Calculated properties

compound  case  method  remark  effective correlation energy U (charge 0) [eV]
H interstitial at SiO2/4H-SiC interfaces on the two polar faces  C-face (000-1) 4H-SiC/a-SiO2 interface 2, 3.1 Å on the SiO2 side, bonded to 1 O in the +1 state and to 1 O in the -1 state  HSE06  one site in one model; its rebonding leaves an atom further out short of a bond; the H stays a proton, with its electrons on the stack's own atoms; this method missed its lab check  1.74